Calculated properties

SevenNet-l3i5 (machine-learned potential) gives TiMoAl2 (No. 38) a lowest optical phonon at the zone centre (negative if imaginary) of -54.64 cm⁻¹. BLYP gives CaLaTa2O6 (No. 225) (remark: doubtful: it includes the strain energy of another functional's geometry) an energy of formation of -3.05 eV per atom.